Computed values

## Co4 Fe7 Ga1 (3 1 2) surface (Cmmm)
r2SCAN results
surface formation energy: 2.48 J/m²